DFT results

Q: What does DFT-r2SCAN give for ordered Sn2.5Si1.5Pb in Imm2 (-0.5% biaxial strain in the (001) plane)?
A: The volume is 31.1 Å³/atom.

Task: estimate the DFT-r2SCAN result for MgRh4Al3 in Cmmm (+1.5% biaxial strain in the (001) plane).
Answer: volume 13.8 Å³/atom

Q: What does DFT-PBEsol give for CoAu5 in P4/mmm (+0.75% biaxial strain in the (001) plane)?
A: The volume is 16.0 Å³/atom.

Q: What does DFT-r2SCAN give for HgHfO3 in R-3 (at 6 GPa)?
A: The volume is 13.1 Å³/atom.